- orthorhombic Rh2Cu7 (Fmmm, no. 69), using the Rh2Pt7 cell parameters: HISS theoretical band-gap energy 0.0 eV